Simulation summary

| Crystal | System | Functional | Remark | Result |
|---|---|---|---|---|
| amorphous InGaZnO4 of low density (5.53 g/cm³) | O atom (bonded to 1 In, 1 Ga and 1 Zn; 2.28 Å from the defect) at interstitial H (charge -1; as a hydroxyl; nearest metals Zn at 2.4 Å, Zn at 2.4 Å, Ga at 2.5 Å, In at 2.9 Å and Ga at 2.9 Å) | HSE06 on r²SCAN geometries | such values missed their lab check; a learned potential made the glass; metals trap two of the electrons, and in HSE06 such forms are almost never as stable as charge +1; includes a lasting rearrangement of the glass | electric quadrupole coupling constant C_Q of the O-17 nucleus 4.94 MHz |
| aqueous cleavage of the Si-O bond of Si(OH)3-OCH3 (a cluster model of deposited SiO2) by OH⁻ | microsolvated by 3 extra waters, 1 mol/L etchant, associative route | r²SCAN-D4/SMD//B3LYP-D4 | this method missed its lab check; the change with temperature is unreliable | log10 of the reaction rate per bond in 1/s from the Eyring equation at 80 °C with 1 M etchant 5.6 |